Computed values

[ωB97M-V//ωB97X-D3(BJ)] gas-phase dissociative ionization e⁻ + Si(iBu)Cl3 → Si(iBu)Cl2 + Cl⁺ + 2 e⁻ (remark: not checked against measurements): 0 K thermochemical threshold energy = 17.84 eV
[r2SCAN+rVV10] bare Mo(110), reaction Ru(PhEt)(Et-chd) → C16H21Ru* + H* (by C-H scission; Ru(PhEt)(Et-chd) = (1-ethyl-1,4-cyclohexadiene)(ethylbenzene)ruthenium), 1.12 nm² cell (remark: this method missed its lab check on barriers; crowded by its periodic images): E_TS relative to the separated reactants = -4.14 eV
[r²SCAN] Ga₂O₃ with an amorphous structure, Ga atom (neighbours O at 1.85, 1.91, 1.93 and 2.06 Å; H at 1.63 Å; nearest metal Ga at 2.92 Å; 1.63 Å from the defect) at an O vacancy holding two H (charge +2; as one H on metal and a hydroxyl; the missing O was bonded to 3 Ga; nearest metals Ga at 1.8 Å, Ga at 1.9 Å, Ga at 2.2 Å, Ga at 2.8 Å and Ga at 2.9 Å) (remark: not checked against measurements; a learned potential made the glass; without the cell's charged background, about 0.2 eV higher per unit of positive charge; with the core hole its sign may differ): initial-state Ga 1s core-level binding energy shift relative to the Ga average in the defect-free film = 0.47 eV, Ga 1s BE shift (initial state only, same atom, defective minus pristine) = 0.48 eV
[HSE06] BN in F-43m, Co on B's site (remark: this method missed its lab check on levels): ZPL energy for electron capture by the 0 charge state = 3.64 eV, relaxation energy for electron capture in charge state 0 = 0.53 eV, avg. phonon energy (e⁻ capture at q = 0) = 131 meV, S (Huang–Rhys, lower bound) for e⁻ capture at q = 0 = 4.1, classical energy barrier to non-radiative electron capture by the defect in charge state 0 = 4.53 eV, peak photon energy emitted if electron capture by the 0 charge state is radiative = 3.11 eV
[ωB97M-V/SMD//B3LYP-D4] third transition state in the aqueous cleavage of the Si-Si bond of Si(SiH3)F2-SiH3 (a cluster model of silicon) by F⁻, 3 further explicit waters, etchant at 1 mol/L, associative path; at this point: Si-O forms and H transfer: IAO partial charge of the central Si = 1.64 e, IAO partial charge of the leaving silicon atom = -0.26 e, Si-O Wiberg bond order (forming bond) = 0.23
[rev-vdW-DF2 on r2SCAN+rVV10 geometries] amorphous-phase MgAl₂O₄, reaction Al-O + H2O → Al-OH + H-O of one molecule with one Al-O bond, one representative bond, r = 1.91 Å, attacked atom Al (neighbors O ×6), leaving atom O (neighbors Al ×3, Mg ×1, angles to the bond 91°/95°/166°) (remark: not checked against measurements; a learned potential made the glass; other bonds change too; the search is unsure in glasses with a metal): insertion energy of the intact molecule from the gas phase to a site beside the bond in the empty glass = -0.32 eV
[r²SCAN] 4H-SiC in P63mc, Pt on Si's site, on the 2b site with 4 C neighbours at a mean 1.89 Å: Bader charge on Pt for defect charge state q = +2 = 0.49 e, Bader charge on Pt for defect charge state q = +1 = 0.41 e, Bader charge on Pt for defect charge state q = 0 = 0.32 e, Bader charge on Pt for defect charge state q = -1 = 0.21 e, Bader charge on Pt for defect charge state q = -2 = 0.08 e
[scalar-relativistic MP2] neutral Ne atom interacting with a neutral K atom in vacuum, lowest electronic state found, head-on collision, vs. center-of-mass energy (remark: not checked against measurements): closest-approach distance at 1 eV = 2.034 Å, closest-approach distance at 3 eV = 1.759 Å, closest-approach distance at 10 eV = 1.457 Å, closest-approach distance at 30 eV = 1.154 Å, closest-approach distance at 100 eV = 0.813 Å, closest-approach distance at 300 eV = 0.593 Å